1. InMgPt4La4 in P4/m: DFT-LDA V/N 23.3 Å³ per atom
2. Pb2Sn4TeSSe4 in Cmmm: r2SCAN meta-GGA V/N 28.6 Å³ per atom
3. Cd2RbCsP2 in P-3m1: DFT (PBEsol) V/N 30.4 Å³ per atom
4. VNb2Ge6 in C222: HSE12s V/N 15.3 Å³ per atom